Calculated properties

TiSi2 (titanium silicide) (space group No. 70), randomly distributed W_Ti substitutional defects, concentration 9% on the titanium sublattice, 2.9 per 100 sites overall by PBEsol => DOS at E_F 0.30 states/(eV atom)
reaction Ir(MeCp)(cod)* → Ir(cyclo[CCH2CH2CHCHCH2CH2CH])(MeCp)* + H* on Ir(211) precovered with 5.5 H per nm², 1.82 nm² cell, cod: 1,5-cyclooctadiene by harmonic transition-state theory on RPBE//rev-vdW-DF2 (remark: an adsorbate's ring lies on the surface, and has nearly left its metal; the barrier may be far too high, as the path may not begin at the reactant's lowest pose; may be too fast, as any rise to the separated fragments isn't counted; the reactant is unbound in this method, so this means little) => log10(k_f/s⁻¹) at 200 °C 3.9, log10(k_f/s⁻¹) at 300 °C 5.4, log10(k_f/s⁻¹) at 400 °C 6.5
monolayer AlS (GaSe type) on monolayer HfS2, antiparallel-stacked, AbC AccA, stacking written from the bottom layer up, anion sites capitalized, lattice mismatch fully accommodated by strain by rev-vdW-DF2 (remark: not checked against measurements) => d_int (distance between the layers' facing atomic planes) 3.056 Å, potential step ΔV (upper minus lower vacuum) 55.1 mV, interlayer shear mode frequency in the rigid-layer approximation 18.9 cm-1, ω_LBM (rigid layers) 38.4 cm-1
aqueous conversion of [Ca(SO4)(H2O)7] (square antiprismatic, singlet, ligand bound by 1 sulfuryl O) to [Ca(SO4)(H2O)5] (pentagonal bipyramidal, singlet, ligand bound by 2 sulfuryl O), balanced by liquid water; ligand, in any protonation state: sulfate by LC-ωPBE-D3(BJ)/SMD//B3LYP-D4 with no outer waters (remark: not checked against measurements) => change in standard Gibbs free energy at 25 °C -20.5 kJ mol⁻¹
TiAlN2 (space group I41/amd), interstitial Cr, an ordered alloy by PBEsol on r²SCAN geometries (remark: not checked against measurements) => Cr defect formation energy (reference: elemental bulk Cr) 8.16 eV
CoSi2 (cobalt silicide) (space group No. 225), O_i, non-ground-state low-energy site, O with CN 2 (Si), host Co off-site, d = 1.08 Å from nearest ideal Co site by RPBE on rescaled r²SCAN geometries (remark: not checked against measurements) => ΔE vs. r2SCAN ground-state site (O coordinated by 2 Si, off-site host Co), excl. ZPE 0.07 eV
m-HfO2, Pb_Hf, charge -1, spin 1/2, about C1 symmetry, nucleus: Pb with 7 O at 2.16 to 2.46 Å, part of the defect and with the most spin by HSE06 (remark: this charge is never the stable one; the isotropic part lacks core polarization) => isotropic ²⁰⁷Pb hyperfine coupling a 43817 MHz, anisotropic ²⁰⁷Pb hyperfine constant b (A∥ = a + 2b) 26.3 MHz
initially clean α-MoO3(010) surface after adsorption of 7.0 HF molecules per nm², 1.29 nm² surface cell by RPBE//r²SCAN+rVV10 (remark: a rebuilt layer, which a real surface needn't reach; the slab may be too thin) => vacuum potential energy step change from the unmodified surface, relative to the deep-slab potential -0.49 eV
otherwise H-terminated Si(001)-2×1, band of the antisymmetric C-H stretch of CH3 bonded to Si (2 modes per cell) at the reacting site after the step SiH3CH3(g) → SiH3* + CH3* (at the two atoms of one dimer (bare Si and bare Si)), cell area 2.4 nm² by PBEsol (remark: the product may have lower forms) => harmonic vibrational frequency (intensity-weighted average) 3045 cm-1
amorphous SiO2 with a surface OH concentration of 4.1 × 10¹⁴ cm⁻², etch step (*O)Si(OH)3 + H2O(g) → *OH + Si(OH)4(g) (H2O breaking the last Si-O back bond, with a neighbouring group of the surface as the proton's relay; once the site has reacted with 1 H2O), initial Si site coordination: 4 O at 1.61/1.62/1.63/1.64 Å, A_cell = 1.45 nm² by transition-state theory on HSE06-D3(BJ)//r²SCAN+rVV10 (remark: r2SCAN+rVV10 missed its lab check on barriers; a higher saddle may lie on the way; one patch of a glass that a learned potential made; one site of one small amorphous model; the products lie above the transition state; the surface is metastable, as it has a lower form) => log10(k/s⁻¹) from the adsorbed state at 25 °C -10.7, log10(k/s⁻¹) from the adsorbed state at 250 °C -1.0, log10(k/s⁻¹) from the adsorbed state at 600 °C 4.1
rhombohedral LaAlO3 (space group R-3c), N on O's site, net spin 2 μB at charge +1 and 1 μB at charge 0 by HISS (remark: one charge is never the lowest (negative U); the spin is unsure; this method missed its lab check) => (+/0) thermodynamic transition level above the valence band edge 1.78 eV, (+/0) thermodynamic transition level below the conduction band edge 4.38 eV
aqueous conversion of [TiO(C4H6O5)(H2O)4]²⁺ (distorted octahedral, singlet, ligand bound by 1 carboxyl O, protonated at alcohol O and carboxyl O ×2) to [Ti(C4H5O5)(OH)(H2O)4]²⁺ (octahedral, singlet, ligand bound by 1 alcohol O, protonated at carboxyl O ×2), balanced by liquid water; ligand, in any protonation state: L-malate by ωB97M-V/SMD//B3LYP-D4 with no outer waters (remark: not checked against measurements) => change in standard Gibbs free energy at 25 °C -12.3 kJ mol⁻¹